DFT results

HfNi4Si2 (space group P42/mnm), neutral Hf-on-Ni antisite, 28-atom cell by DFT (r2SCAN) -> density of states within about 0.4 eV of the Fermi energy 0.653 states/eV per atom
(11-20) rhombohedral InGaAs2 surface (space group R-3m, rhombohedral), 3.9 Å thick layer by hybrid DFT (HSE06) (remark: doubtful) -> density of states within about 0.2 eV of the Fermi energy 0.149 states/eV per atom
YZrAs (space group I4/mmm), (100) surface, 6.1 Å film by DFT (r2SCAN) -> mean nearest-neighbor separation 2.893 Å, film thickness t from the outermost nuclear positions 4.486 Å, shortest interatomic distance d_min 2.821 Å
Hf2CBi (space group P63/mmc), (11-20) surface, 3.4 Å film by DFT (r2SCAN) -> vacuum work function 4.38 eV